Calculated properties

When the P–vacancy complex in hexagonal Co (space group P6$_3$/mmc, No. 194) (FM) is calculated with RPBE (remark: not checked against measurements), the log₁₀ c$_v$ for 50% P trapping at 100 °C (c$_v$ in vacancies per host atom) is -56.1, the log₁₀ c$_v$ for 50% P trapping at 400 °C (c$_v$ in vacancies per host atom) is -31.2 and the log₁₀ c$_v$ for 50% P trapping at 800 °C (c$_v$ in vacancies per host atom) is -19.7.